DFT results

actinium iridium oxide (Ac6IrO12) in R-3, temperature: 300
functional: Boltzmann equation in r2SCAN
mean width of the phonons, as a share of their frequency, at 300 K by the Boltzmann equation in r2SCAN: 2.23 %
share of the lattice thermal conductivity that is tunnelling between modes at 300 K by the Boltzmann equation in r2SCAN: 9.00 %

YPtBi in F-43m, temperature: 300
functional: Boltzmann equation in r2SCAN+rVV10
mean width of the phonons, as a share of their frequency, at 300 K by the Boltzmann equation in r2SCAN: 0.81 %
share of the lattice thermal conductivity that is tunnelling between modes at 300 K by the Boltzmann equation in r2SCAN: 0.44 %

o-CsCu5S3, temperature: 300
functional: Boltzmann equation in r2SCAN+rVV10
mean width of the phonons, as a share of their frequency, at 300 K by the Boltzmann equation in r2SCAN: 9.84 %

Y5GaSe5 in C2/m, temperature: 300
functional: Boltzmann equation in r2SCAN
mean width of the phonons, as a share of their frequency, at 300 K by the Boltzmann equation in r2SCAN: 0.67 %
share of the lattice thermal conductivity that is tunnelling between modes at 300 K by the Boltzmann equation in r2SCAN: 2.45 %

chromium tin oxide (CrSnO2) in R-3m, temperature: 300
functional: Boltzmann equation in r2SCAN
mean width of the phonons, as a share of their frequency, at 300 K by the Boltzmann equation in r2SCAN: 2.06 %
share of the lattice thermal conductivity that is tunnelling between modes at 300 K by the Boltzmann equation in r2SCAN: 0.60 %

DyAl3 in Pm-3m, temperature: 300
functional: Boltzmann equation in r2SCAN
mean width of the phonons, as a share of their frequency, at 300 K by the Boltzmann equation in r2SCAN: 0.86 %
share of the lattice thermal conductivity that is tunnelling between modes at 300 K by the Boltzmann equation in r2SCAN: 0.47 %

AgIn3As2Se2 in P-4m2, temperature: 300
functional: Boltzmann equation in r2SCAN
mean width of the phonons, as a share of their frequency, at 300 K by the Boltzmann equation in r2SCAN: 3.18 %
share of the lattice thermal conductivity that is tunnelling between modes at 300 K by the Boltzmann equation in r2SCAN: 3.95 %